Computed values

crystal; space group; case; functional; remark; calculated smallest direct gap [eV]
ordered GeS0.125Se0.875; Cm, #8; -0.75% uniaxial deformation along [010]; GLLB-SC; -; 1.515
MgZnGe2O6; R3; -2.4% uniaxial strain along [11-20]; HSE06@PBE; -; 4.982
Bi2SeTe2; -; sheet; HSEsol; -; 1.677
BInPSb; R3m, #160; at p = 3 GPa; HSE06@PBE; -; 1.446
tungsten diselenide; -; sheet, at the lattice parameters of WS2; GGA-PBEsol; -; 2.089
HgPbS2; R3m, #160; -; vdW-DF-cx; -; 1.196
GeSb2SeTe3; -; sheet, uniaxial Δa/a_0 = -1%, with a the shortest lattice vector; GGA-PBEsol; -; 0.473
ordered W0.5Mo0.5S2; -; sheet, strained +2% along both in-plane axes; GFN1-xTB (tight binding); -; 1.491
HfZrSnSiO8; Pmmm; on the lattice of HfSnGeSiO8; AM05; -; 1.840
Al3Cd2GaS8; C2, #5; biaxial ε_∥ = +3%, (010) plane; r²SCAN; -; 2.852
Ruddlesden-Popper barium orthoplumbate; I4/mmm, #139; sheared by +5.4% between the [001] and [110] axes; HSE06@PBE; -; 2.809
BaBiCl8La; C2, #5; uniaxial ε_[010] = +2%, ε_⊥ = 0; GGA-PBEsol; -; 3.051
ordered Cd0.5Zn0.5Cl2; C2/m, #12; sheared by +4.5% between the [010] and [001] axes; HSE06@PBE; -; 5.152
In3AlAs4; Pmm2; -; PBE0@PBE; -; 1.456
PtS2Se2Zr; P3m1, #156; sheared by +2.25% between the [0001] and [1-100] axes; PBE+D3(BJ); doubtful: the gap is so narrow that the bands may be crossed or inverted; 0.604
Hf2LiO6Sb; I-42m, #121; at p = 2 GPa; GGA-PBEsol; -; 1.783